Simulation summary

Task: estimate the MACE-MPA-0+D3(BJ) (machine-learned potential) result for tetragonal HBr (hydrogen bromide) (I4mm, no. 107).
Answer: energy per atom referenced to the Cmc21 structure 50.50 meV/atom